Calculated properties

compound & space group & theory & result \\
\hline
orthorhombic BaVO3 & #20 & r²SCAN+U & V–O nearest-neighbor distance 1.81 Å; Ba–O nearest-neighbor distance 2.80 Å \\
cubic IrPTe & #198 & DFT-r2SCAN & Ir–P nearest-neighbor distance 2.42 Å; P–Te nearest-neighbor distance 2.51 Å \\
CaSbF5 & C2/c & DFT-r2SCAN & Sb–F nearest-neighbor distance 2.14 Å; Ca–F nearest-neighbor distance 2.21 Å \\
cubic LiBa4Bi3O12 & #229 & DFT-r2SCAN & Bi–O nearest-neighbor distance 2.02 Å; Li–O nearest-neighbor distance 2.23 Å; Ba–O nearest-neighbor distance 3.01 Å \\
K4BiSc3O8 & R-3m & DFT-r2SCAN & Sc–O nearest-neighbor distance 2.16 Å; Bi–O nearest-neighbor distance 2.35 Å; K–O nearest-neighbor distance 2.63 Å \\
tetragonal ScIr2Ga7 & #139 & DFT-r2SCAN & Ir–Ga nearest-neighbor distance 2.47 Å; shortest Ga–Ga distance 2.90 Å; Sc–Ga nearest-neighbor distance 2.90 Å \\
monoclinic InNbCl6 & #12 & r²SCAN+rVV10 & Nb–Cl nearest-neighbor distance 2.36 Å; In–Cl nearest-neighbor distance 3.35 Å \\
Ca3Zn8Ga3 & Immm & DFT-r2SCAN & Zn–Ga nearest-neighbor distance 2.56 Å; shortest Zn–Zn distance 2.57 Å; Ca–Zn nearest-neighbor distance 3.06 Å \\
monoclinic Na2In2RhO6 & #12 & DFT-r2SCAN & Rh–O nearest-neighbor distance 2.02 Å; In–O nearest-neighbor distance 2.17 Å; Na–O nearest-neighbor distance 2.38 Å \\
triclinic MgCo4(P2O7)4 & #1 & r²SCAN+U & P–O nearest-neighbor distance 1.49 Å; Co–O nearest-neighbor distance 1.86 Å; Mg–O nearest-neighbor distance 1.99 Å \\
trigonal Zr8C3Sb2N3 & #164 & DFT-r2SCAN & Zr–C nearest-neighbor distance 2.27 Å; Zr–N nearest-neighbor distance 2.29 Å; Zr–Sb nearest-neighbor distance 2.99 Å \\
monoclinic MnRuSb6 & #12 & r²SCAN+rVV10 & Ru–Sb nearest-neighbor distance 2.61 Å; Mn–Sb nearest-neighbor distance 2.68 Å \\
orthorhombic Cr2RuIr5 & #38 & DFT-r2SCAN & Cr–Ir nearest-neighbor distance 2.65 Å; Cr–Ru nearest-neighbor distance 2.65 Å \\
hexagonal Sc2Ni3Ge & #194 & DFT-r2SCAN & Ni–Ge nearest-neighbor distance 2.44 Å; shortest Ni–Ni distance 2.44 Å; Sc–Ni nearest-neighbor distance 2.80 Å \\
triclinic Ag6InGa2 & #2 & DFT-r2SCAN & Ag–Ga nearest-neighbor distance 2.67 Å; Ag–In nearest-neighbor distance 2.81 Å \\
Gd-211 (BaGd2CuO5) & - & r²SCAN+U & Cu–O nearest-neighbor distance 1.98 Å; Gd–O nearest-neighbor distance 2.32 Å; Ba–O nearest-neighbor distance 2.61 Å \\